Simulation summary

We ran r²SCAN+rVV10 on Sn$_{3}$S$_{2}$SeTe$_{3}$ (R3, #146) (remark: without LO-TO splitting) and found that its highest optical phonon frequency at Γ is 273 cm⁻¹.
When B2Al4N5P (P3m1) is calculated with DFT-r2SCAN (remark: without LO-TO splitting), the highest optical phonon frequency at Γ is 1125 cm⁻¹.
When ordered In$_{0.75}$Ga$_{0.25}$P (R3m, #160) is calculated with DFT-r2SCAN (remark: without LO-TO splitting), the highest optical phonon frequency at Γ is 364 cm⁻¹.
When Zn$_{2}$CuTa (P4/mmm, #123) is calculated with HISS (remark: without LO-TO splitting), the highest optical phonon frequency at Γ is 221 cm⁻¹.
When MgAs$_{2}$ (I4$_{1}$22, #98) (at 2 GPa) is calculated with DFT-r2SCAN (remark: without LO-TO splitting), the highest optical phonon frequency at Γ is 314 cm⁻¹.
We ran DFT-r2SCAN on CuPd$_{2}$Zn (Fm-3m, #225) (remark: without LO-TO splitting) and found that its highest optical phonon frequency at Γ is 210 cm⁻¹.
When Hf3N4 (C2/m) (-2.25% biaxial strain in the (001) plane, other dimensions held) is calculated with DFT-PBEsol (remark: without LO-TO splitting), the highest optical phonon frequency at Γ is 787 cm⁻¹.
We ran DFT-PBEsol on ordered In$_{0.2}$Al$_{0.8}$P$_{0.4}$As$_{0.6}$ (R3m, #160) (remark: without LO-TO splitting) and found that its highest optical phonon frequency at Γ is 432 cm⁻¹.
We ran DFT-PBEsol on Ti$_{2}$CuAs$_{3}$ (P-4m2, #115) (on the lattice of CuHf2As3) (remark: without LO-TO splitting) and found that its highest optical phonon frequency at Γ is 242 cm⁻¹.
We ran DFT-HSE06 on SnCuPd$_{2}$ (I4/mmm, #139) (-4.5% biaxial strain in the (010) plane, other dimensions held) (remark: without LO-TO splitting) and found that its highest optical phonon frequency at Γ is 237 cm⁻¹.
We ran DFT-r2SCAN on Zn$_{3}$Ni$_{2}$Zr (P6/mmm, #191) (remark: without LO-TO splitting) and found that its highest optical phonon frequency at Γ is 338 cm⁻¹.
When KTaF6 (R-3) (on the lattice of TlTaF6) is calculated with DFT-r2SCAN (remark: without LO-TO splitting), the highest optical phonon frequency at Γ is 679 cm⁻¹.
When L12 Ir$_{3}$Ti (+2% biaxial strain in the (111) plane, other dimensions held) is calculated with MACE-MPA-0 (machine-learned potential) (remark: without LO-TO splitting), the highest optical phonon frequency at Γ is 164 cm⁻¹.
When Bi$_{2}$Sr$_{3}$Se$_{6}$ (R-3m, #166) (-1.5% uniaxial strain along [1-100], other dimensions held) is calculated with MACE-MPA-0+D3(BJ) (machine-learned potential) (remark: without LO-TO splitting), the highest optical phonon frequency at Γ is 199 cm⁻¹.
When TiRhCu (I4mm) is calculated with DFT-PBEsol (remark: without LO-TO splitting), the highest optical phonon frequency at Γ is 256 cm⁻¹.
We ran DFT-r2SCAN on CaYPd2 (P4/mmm) (remark: without LO-TO splitting) and found that its highest optical phonon frequency at Γ is 212 cm⁻¹.
We ran DFT-HSE06 on OsNaRbO$_{4}$ (I-4, #82) (remark: without LO-TO splitting) and found that its highest optical phonon frequency at Γ is 932 cm⁻¹.
When HfTiPt2W2 (Imm2) (on the lattice of HfTiNi2W2) is calculated with DFT-r2SCAN (remark: without LO-TO splitting), the highest optical phonon frequency at Γ is 328 cm⁻¹.
When Zn2Ge (Fm-3m) is calculated with PET-MAD-S 1.6 (machine-learned potential) (remark: without LO-TO splitting), the highest optical phonon frequency at Γ is 146 cm⁻¹.
We ran DFT-r2SCAN on MoTiGeC$_{3}$ (P3m1, #156) (remark: without LO-TO splitting) and found that its highest optical phonon frequency at Γ is 766 cm⁻¹.
When GaMoNbSc (P4mm, #99) (+1% biaxial strain in the (110) plane, other dimensions held) is calculated with DFT-PBEsol (remark: without LO-TO splitting), the highest optical phonon frequency at Γ is 261 cm⁻¹.
We ran SevenNet-0 (machine-learned potential) on ordered Zr$_{0.5}$Ti$_{0.25}$Hf$_{0.25}$N (I4/mmm, #139) (remark: without LO-TO splitting) and found that its highest optical phonon frequency at Γ is 457 cm⁻¹.
We ran PET-MAD-S 1.6 (machine-learned potential) on ordered In$_{0.5}$GaAl$_{0.5}$NAs (Pm, #6) (on the lattice of InGa2AlN2P2) (remark: without LO-TO splitting) and found that its highest optical phonon frequency at Γ is 576 cm⁻¹.
We ran DFT-PBEsol on KZnP (P63/mmc) (on the lattice of RbZnP) (remark: without LO-TO splitting) and found that its highest optical phonon frequency at Γ is 316 cm⁻¹.
We ran SevenNet-0 (machine-learned potential) on BiGa$_{2}$AsO$_{8}$ (Cmmm, #65) (remark: without LO-TO splitting) and found that its highest optical phonon frequency at Γ is 698 cm⁻¹.
We ran SevenNet-l3i5 (machine-learned potential) on ScZrGa (P4/nmm) (remark: doubtful: it relaxed to a cell whose proportions differ from the given one's by over 8%; without LO-TO splitting) and found that its highest optical phonon frequency at Γ is 183 cm⁻¹.
We ran DFT-HSE06 on Sc3Cu3SiGe2 (P-62m) (remark: without LO-TO splitting) and found that its highest optical phonon frequency at Γ is 303 cm⁻¹.
We ran MACE-MPA-0 (machine-learned potential) on AlCo3Ge2 (P6/mmm) (remark: without LO-TO splitting) and found that its highest optical phonon frequency at Γ is 333 cm⁻¹.
We ran DFT-PBEsol on RhFe$_{5}$ (C2/m, #12) (remark: without LO-TO splitting) and found that its highest optical phonon frequency at Γ is 313 cm⁻¹.
When foordite (Nb$_{2}$SnO$_{6}$) (-3.6% uniaxial strain along [100], other dimensions held) is calculated with DFT-PBEsol (remark: without LO-TO splitting), the highest optical phonon frequency at Γ is 890 cm⁻¹.
We ran DFT-r2SCAN on CaSrNBr (R3m, #160) (remark: without LO-TO splitting) and found that its highest optical phonon frequency at Γ is 400 cm⁻¹.
We ran DFT-PBEsol on K2PbSe2O8 (R-3m) (-0.8% biaxial strain in the (11-20) plane) (remark: without LO-TO splitting) and found that its highest optical phonon frequency at Γ is 878 cm⁻¹.